The (010) surface of C6H5OF (fluorophenol) [P21, #4] was studied in r2SCAN+rVV10, where its surface energy equals 0.17 J/m².
Within r²SCAN, hexagonal diyttrium dioxide sulfide is found to have an energy of formation of -3.52 eV per atom.